AlN (wurtzite), Sc content 33.3% of cation sites, (0001) film, +3% biaxial strain, Al32Sc16N48 SQS cell, homogeneous polarization switching via the h-BN-like structure; DFT-r2SCAN; spontaneous polarization (half the charge switched along c): 88.4 μC/cm²
GaN (wurtzite), Sc content 33.3% of cation sites, (0001) film, +2% biaxial strain, Ga32Sc16N48 SQS cell, homogeneous polarization switching via the h-BN-like structure; DFT-r2SCAN; spontaneous polarization (half the charge switched along c): 106.1 μC/cm²
GaN (wurtzite), Sc content 4.17% of cation sites, 0 GPa, one Ga46Sc2N48 quasirandom supercell, spatially uniform +P to −P switching through P6_3/mmc; DFT-PBEsol; spontaneous polarization (half the charge switched along c): 132.1 μC/cm²
ZnO (wurtzite, P6_3mc), (0001) film strained biaxially by +1%, single-domain switching through the nonpolar layered hexagonal structure; r2SCAN+rVV10; spontaneous polarization (half the charge switched along c): 81.1 μC/cm²; mean travel of the anions relative to the cations: 1.182 Å; effective charge of an anion over its travel: -2.02 e
wurtzite Zn0.67Mg0.33O with Y on 4.17% of the cation sites and compensating vacancies on 2.08% of the cation sites, stress-free, one quasi-random Zn29Mg16Y2O48 cell, uniform polarization reversal through the layered hexagonal structure; DFT (LDA); spontaneous polarization (half the charge switched along c): 74.5 μC/cm²
AlN (wurtzite), Gd content 8.33% of cation sites, (0001) film, -2% biaxial strain, Al44Gd4N48 SQS cell, homogeneous polarization switching via the h-BN-like structure; DFT-PBEsol; spontaneous polarization (half the charge switched along c): 136.5 μC/cm²
Al0.67Sc0.33N (wurtzite), Ga content 50% of cation sites, 0 GPa, one Ga24Sc16Al8N48 quasirandom supercell, spatially uniform +P to −P switching through P6_3/mmc; DFT-r2SCAN; spontaneous polarization (half the charge switched along c): 116.3 μC/cm²
hexagonal wurtzite GaN with a cation-site Zn fraction of 8.33% and an anion-site O fraction of 8.33%, 0 GPa, one Ga44Zn4N44O4 quasirandom supercell, spatially uniform +P to −P switching through P6_3/mmc; DFT-PBEsol; spontaneous polarization (half the charge switched along c): 129.4 μC/cm²
Ga0.75Sc0.25N (wurtzite), Gd content 4.17% of cation sites, 0 GPa, one Ga34Sc12Gd2N48 quasirandom supercell, spatially uniform +P to −P switching through P6_3/mmc; r2SCAN+rVV10; spontaneous polarization (half the charge switched along c): 117.6 μC/cm²; mean travel of the anions relative to the cations: 1.198 Å; effective charge of an anion over its travel: -3.00 e
wurtzite AlN with Gd on 8.33% of the cation sites, stress-free, one quasi-random Al44Gd4N48 cell, uniform polarization reversal through the layered hexagonal structure; r2SCAN+rVV10; spontaneous polarization (half the charge switched along c): 127.3 μC/cm²; mean travel of the anions relative to the cations: 1.169 Å; effective charge of an anion over its travel: -2.98 e
Al0.75Sc0.25N (wurtzite), Ga content 33.3% of cation sites, 0 GPa, one Al20Ga16Sc12N48 quasirandom supercell, spatially uniform +P to −P switching through P6_3/mmc; DFT (LDA); spontaneous polarization (half the charge switched along c): 121.7 μC/cm²
GaN (wurtzite, P6_3mc), (0001) film strained biaxially by -1%, single-domain switching through the nonpolar layered hexagonal structure; DFT-PBEsol; spontaneous polarization (half the charge switched along c): 137.6 μC/cm²
Al0.67Sc0.33N (wurtzite), Y content 8.33% of cation sites, (0001) film, 0% biaxial strain, Al28Sc16Y4N48 SQS cell, homogeneous polarization switching via the h-BN-like structure; DFT (LDA); spontaneous polarization (half the charge switched along c): 98.7 μC/cm²
GaN (wurtzite), Sc content 16.7% of cation sites, 0 GPa, one Ga40Sc8N48 quasirandom supercell, spatially uniform +P to −P switching through P6_3/mmc; r2SCAN+rVV10; spontaneous polarization (half the charge switched along c): 126.2 μC/cm²; mean travel of the anions relative to the cations: 1.242 Å; effective charge of an anion over its travel: -2.99 e
ZnO (wurtzite), Mg content 16.7% of cation sites, (0001) film, -1% biaxial strain, Zn40Mg8O48 SQS cell, homogeneous polarization switching via the h-BN-like structure; DFT-r2SCAN; spontaneous polarization (half the charge switched along c): 88.0 μC/cm²
wurtzite Al0.83Sc0.17N with Y on 4.17% of the cation sites, stress-free, one quasi-random Al38Sc8Y2N48 cell, uniform polarization reversal through the layered hexagonal structure; DFT-PBEsol; spontaneous polarization (half the charge switched along c): 119.2 μC/cm²
orthorhombic Pca2₁ Hf0.75Zr0.25O2, fully relaxed at zero stress, one Hf24Zr8O64 special quasirandom structure, uniform switching path that exchanges the polar and spacer layers; r2SCAN+rVV10 (remark: not checked against measurements); spontaneous polarization (half the charge switched along c): 53.8 μC/cm²
Al0.75Sc0.25N (wurtzite), Y content 16.7% of cation sites, (0001) film, +2% biaxial strain, Al28Sc12Y8N48 SQS cell, homogeneous polarization switching via the h-BN-like structure; DFT-r2SCAN; spontaneous polarization (half the charge switched along c): 87.3 μC/cm²
AlN (wurtzite), Sc content 41.7% of cation sites, 0 GPa, one Al28Sc20N48 quasirandom supercell, spatially uniform +P to −P switching through P6_3/mmc; DFT (LDA); spontaneous polarization (half the charge switched along c): 95.4 μC/cm²
Zn-doped wurtzite Al0.67Sc0.33N with 12.5% cation substitution and compensating N vacancies on 4.17% of N sites, 0 GPa, one Al26Sc16Zn6N46 quasirandom supercell, spatially uniform +P to −P switching through P6_3/mmc; DFT (LDA); spontaneous polarization (half the charge switched along c): 81.7 μC/cm²
w-AlN:B with B at 25% of cation sites, located in every other (0001) cation plane, Al36B12N48 cell relaxed to zero stress, spatially uniform P reversal passing through the layered hexagonal configuration; DFT-PBEsol; spontaneous polarization (half the charge switched along c): 149.7 μC/cm²
w-GaN with 50% Sc on the cation sublattice, ordered as complete columns parallel to c, Ga24Sc24N48 cell relaxed to zero stress, spatially uniform P reversal passing through the layered hexagonal configuration; DFT-PBEsol; spontaneous polarization (half the charge switched along c): 103.4 μC/cm²
ZnO (wurtzite), Mg content 33.3% of cation sites, (0001) film, 0% biaxial strain, Zn32Mg16O48 SQS cell, homogeneous polarization switching via the h-BN-like structure; DFT (LDA); spontaneous polarization (half the charge switched along c): 84.8 μC/cm²
AlN (wurtzite, P6_3mc), (0001) film strained biaxially by 0%, single-domain switching through the nonpolar layered hexagonal structure; r2SCAN+rVV10; spontaneous polarization (half the charge switched along c): 134.9 μC/cm²; mean travel of the anions relative to the cations: 1.176 Å; effective charge of an anion over its travel: -2.97 e
AlN (wurtzite), Sc content 33.3% of cation sites, 0 GPa, one Al32Sc16N48 quasirandom supercell, spatially uniform +P to −P switching through P6_3/mmc; DFT (LDA); spontaneous polarization (half the charge switched along c): 108.6 μC/cm²
GaN (wurtzite), Y content 33.3% of cation sites, (0001) film, -2% biaxial strain, Ga32Y16N48 SQS cell, homogeneous polarization switching via the h-BN-like structure; DFT-r2SCAN; spontaneous polarization (half the charge switched along c): 116.5 μC/cm²
GaN (wurtzite), B content 25% of cation sites, 0 GPa, one Ga36B12N48 quasirandom supercell, spatially uniform +P to −P switching through P6_3/mmc; DFT-r2SCAN; spontaneous polarization (half the charge switched along c): 143.8 μC/cm²
Al0.75Sc0.25N (wurtzite), Y content 8.33% of cation sites, (0001) film, -2% biaxial strain, Al32Sc12Y4N48 SQS cell, homogeneous polarization switching via the h-BN-like structure; r2SCAN+rVV10; spontaneous polarization (half the charge switched along c): 121.1 μC/cm²; mean travel of the anions relative to the cations: 1.186 Å; effective charge of an anion over its travel: -2.94 e
AlN (wurtzite), Gd content 33.3% of cation sites, (0001) film, -2% biaxial strain, Al32Gd16N48 SQS cell, homogeneous polarization switching via the h-BN-like structure; r2SCAN+rVV10; spontaneous polarization (half the charge switched along c): 119.1 μC/cm²; mean travel of the anions relative to the cations: 1.272 Å; effective charge of an anion over its travel: -2.91 e
wurtzite Al0.67Sc0.33N with compensating vacancies on 2.08% of the cation sites and compensating vacancies on 2.08% of the N sites, stress-free, one quasi-random Al31Sc16N47 cell, uniform polarization reversal through the layered hexagonal structure; r2SCAN+rVV10; spontaneous polarization (half the charge switched along c): 97.2 μC/cm²; mean travel of the anions relative to the cations: 0.940 Å; effective charge of an anion over its travel: -3.04 e
wurtzite AlN with Y on 16.7% of the cation sites, (0001) film at -1% biaxial strain, one quasi-random Al40Y8N48 cell, uniform polarization reversal through the layered hexagonal structure; r2SCAN+rVV10; spontaneous polarization (half the charge switched along c): 125.6 μC/cm²; mean travel of the anions relative to the cations: 1.197 Å; effective charge of an anion over its travel: -2.96 e
hexagonal wurtzite AlN with a cation-site Zn fraction of 2.08% and an anion-site O fraction of 2.08%, 0 GPa, one Al47ZnN47O quasirandom supercell, spatially uniform +P to −P switching through P6_3/mmc; r2SCAN+rVV10; spontaneous polarization (half the charge switched along c): 134.1 μC/cm²; mean travel of the anions relative to the cations: 1.181 Å; effective charge of an anion over its travel: -2.95 e